Computed values

compound; space group; case; experimental value; functional; result
LiLuFeH6; F-43m; temperature: 300; -; Boltzmann equation in r2SCAN; "isotropic average of the lattice thermal conductivity at 300 K at the r2SCAN level 6.15 W m⁻¹ K⁻¹; lowest directional κ_L at 300 K (r2SCAN, phonon BTE) 6.15 W m⁻¹ K⁻¹; max-to-min anisotropy ratio of the phonon thermal conductivity at 300 K from r²SCAN BTE calculations 1.00; mean relative phonon linewidth at 300 K (r2SCAN) 3.3 %; off-diagonal share of the lattice thermal conductivity at 300 K from r2SCAN Boltzmann transport 3.00 %"
AlS; P2/m, #10; temperature: 300; -; r²SCAN; "lattice thermal conductivity along the most conductive direction at 300 K (BTE, r2SCAN) 19.98 W m⁻¹ K⁻¹; average lattice thermal conductivity κ_L at 300 K without isotope scattering (Boltzmann transport equation, r2SCAN) 10.71 W m⁻¹ K⁻¹; proportion of heat-carrying phonon scattering due to four-phonon interactions in an r2SCAN BTE calculation at 300 K 7.7 %; κ-weighted median phonon MFP (r2SCAN, BTE, 300 K) 54.6 nm; aa component of the lattice thermal conductivity tensor at 300 K (BTE with r2SCAN force constants) 10.47 W m⁻¹ K⁻¹; component of the lattice thermal conductivity tensor along b at 300 K (DFT-r2SCAN, BTE) 19.98 W m⁻¹ K⁻¹"
Ba2LaAu2Zn; P4/mmm; -; -; r²SCAN; bulk elastic modulus 38 GPa
LaZnSbO; P4/nmm, #129; -; -; r2SCAN+rVV10; net spin moment 0.00 μ_B/atom
Au4SiSe4; I-42m, #121; -; -; HSE; calculated direct band gap 1.58 eV
VW6O12; R3, #146; -; -; r²SCAN; bulk elastic modulus 130 GPa
Sc7Si12; P6/m, #175; -; -; GGA-PBEsol; ΔE_f -0.64 eV atom⁻¹
MgTe9; C2; -; -; r2SCAN+rVV10; ΔE_f -0.18 eV atom⁻¹
CaSnTe2; C2/c; gap: HSE06, wavelength: 1064, thickness: 500; -; r2SCAN with spin-orbit coupling, by independent particles and with the shift to HSE06's gap, at long wavelengths; "long-wavelength refractive index (IPA + SOC) 3.65; long-wavelength birefringence in the independent-particle approximation with spin-orbit coupling 0.055"
Mg5ZnSn6Sb12; I-4, #82; -; -; r²SCAN; calculated E_g 0.61 eV
InAlSe3; Cm, #8; -; -; HSE; calculated E_g 1.71 eV
alpha-quartz GeO2; -; -; band gap = 6.6 eV (hexagonal, quartz type); HSE; calculated E_g 5.47 eV
SnGeS2; P21/m, #11; temperature: 600, bands: hse06, carriers: electrons, doping: 19; -; strained cells' stresses (r2SCAN+rVV10); longitudinal (P-wave) modulus fed into AMSET 60 GPa
Zn2SnSiAs4; I-4, #82; (121) surface plane; -; r²SCAN; surface energy 0.75 J m-2
LiAu2; R-3m, #166; (01-12) surface plane; -; r2SCAN+rVV10; work function Φ 3.44 eV
Hg2SiTe4; I-42m, #121; -; -; HSE; calculated E_g 1.46 eV
YRh3O6; C2/m; -; -; r²SCAN; "density 6.61 g cm⁻³; formation energy with respect to competing phases 62 meV per atom; cohesion energy 5.36 eV atom⁻¹"
GaGe; P-3m1, #164; -; -; r²SCAN; "rms electron velocity at the Fermi level 6.13 10⁵ m/s; unscreened plasma frequency along a 2.98 eV; intraband plasma frequency for b-axis polarisation 2.98 eV; c-axis plasma frequency 3.66 eV"
Sr4Ge3O10; I4/mmm, #139; -; -; r²SCAN; "density 6.03 g cm⁻³; formation energy with respect to competing phases 78 meV per atom; cohesion energy 5.31 eV atom⁻¹"
VS; P63/mmc; -; density = 4.89 g/cm³ (hexagonal, theoretical density); r2SCAN+rVV10; "density 4.46 g cm⁻³; formation energy with respect to competing phases -95 meV per atom; cohesion energy 5.34 eV atom⁻¹"
PtSiS; P213, #198; temperature: 300, doping: 20; -; r²SCAN; "N_v*K* for electrons (n = 10²⁰ cm⁻³, T = 300 K) 7.3; n-type power factor anisotropy at 300 K (best-axis peak over worst-axis value at the same doping) 1.0; N_v*K* for holes (p = 10²⁰ cm⁻³, T = 300 K) 8.3; p-type power factor anisotropy at 300 K (best-axis peak over worst-axis value at the same doping) 1.0"
beta-CuNb2O6; -; -; -; r2SCAN+U with the gap of HSE06, with independent particles; "film extinction coefficient at 193 nm 1.38; refractive index n of the film at 193 nm 2.73"
TlPaO3; Pm-3m, #221; (100) surface plane; -; r²SCAN; surface energy 0.78 J m-2
ThIrPd2; P4/mmm; -; -; GGA-PBEsol; atomic volume 17.7 Å³/atom
Lu2Sn2O7; Fd-3m; temperature: 300; -; Boltzmann equation in PET-MAD, on a structure that the potential relaxed and DFT didn't; "ratio of coherences' conductivity κ_C to total lattice thermal conductivity at 300 K (Boltzmann equation, machine-learned force field) 17.72 %; Γ_4ph/Γ_total of heat-carrying modes (300 K, BTE, ML potential) 14.9 %; MLIP-BTE mean free path Λ_50 at 50% thermal conductivity accumulation at 300 K 21.8 nm; lattice thermal conductivity κ_a at 300 K (Boltzmann transport, ML potential) 3.13 W m⁻¹ K⁻¹; κ_ph,b (300 K, MLIP + BTE) 3.13 W m⁻¹ K⁻¹; lattice thermal conductivity κ_L in the c direction at 300 K from the phonon BTE with a machine learning interatomic potential 3.13 W m⁻¹ K⁻¹"
Bi2O2(TeO3); Cm, #8; -; -; r²SCAN; net spin moment 0.00 μ_B/atom
CuGeAsS; R3m, #160; -; -; HSE; atomic volume 20.3 Å³/atom
Ca2BiSbO6; P21/c, #14; -; -; r²SCAN; atomic volume 13.7 Å³/atom
Ba2InNpS6; P21/c, #14; -; -; r²SCAN; net spin moment 0.20 μ_B/atom
Ta2O3F3; Pmmn; -; -; r²SCAN; atomic volume 15.5 Å³/atom
Co2AlGe2; P-3m1; -; -; r²SCAN; atomic volume 13.2 Å³/atom
Mg3N; R-3c, #167; -; -; GGA-PBEsol; "shear modulus G 19 GPa; Young's modulus (Y) 50 GPa"